When Au substituting for Ni in CoNi2Cu3Al6 [Cmmm] (1 in 4) is calculated with PBEsol, the lattice parameter along the a axis is 5.912 Å, the b-axis lattice constant is 17.43 Å, the c-axis lattice parameter is 2.923 Å, the mean distance between the dopant and its 8 nearest neighbours is 2.620 Å and the per-atom volume change ΔV/V_0 is 2.978 %.